{"compound": "monoclinic zirconium dioxide", "space_group": "P21/c", "system": "C_O–V_O center, charge +1, spin 1/2, on the O site with 4 Zr at a mean 2.21 Å and the O site with 3 Zr at a mean 2.09 Å, about C1 symmetry, nucleus: Zr with 6 O at 2.06 to 2.32 Å and 1 C at 2.39 Å, 2.39 Å from the atom with the most spin", "method": "PBEsol on HSE06 geometries", "remark": "this charge is never the stable one; the isotropic part is numerically unsure by about 3 MHz; the isotropic part lacks core polarization", "⁹¹Zr Fermi contact term A_iso [MHz]": -13.2}